Formula	Symmetry	Case	Method	Result
(110)-oriented BaCuScTe3 surface	P21/m, no. 11	7.6 Å thick film	mBEEF	electron affinity 3.08 eV
(100)-oriented CdHg2S3 surface	I-4m2, no. 119	6.2 Å thick film	GW (G₀W₀@r2SCAN)	computed lowest direct bandgap 2.575 eV